DFT results

At the DFT (PBEsol) level, the band of the Si-O stretch of OH bonded to Si (mixed with the motion of the slab's own bonds; the higher in wavenumber of 2 such; 2 modes per cell) at the reacting site after the step O-HfCl3* + H2O → O-HfCl2(OH)* + HCl (earlier: HfCl4 binds at O-H and loses Cl as HCl) on SiO2(101) (α-cristobalite, 4.9 single silanols/nm²) (1.6 nm² cell) (remark: such values missed their lab check in r2SCAN+rVV10; the product may have lower forms) shows a harmonic vibrational frequency (intensity-weighted average) of 975 1/cm.